Computed values

compound & symmetry & case & functional & remark & result \\
\hline
monoclinic GeSi$_5$ & #11 & - & mBEEF & doubtful: it includes the strain energy of another functional's geometry & ΔH$_f$ 0.01 eV per atom \\
ScZrS & P4/nmm & Mo substituting for Sc, 1 in 8 & HSE06 hybrid DFT & - & energy of substitution 2.96 eV \\
YScGa & P4/nmm & (100) surface, 8.5 Å film & HSEsol & - & calculated energy band gap 0.00 eV \\
Ta2WMn & Fm-3m & (110) surface, 6.6 Å film & DFT (PBEsol) & - & WF 4.80 eV \\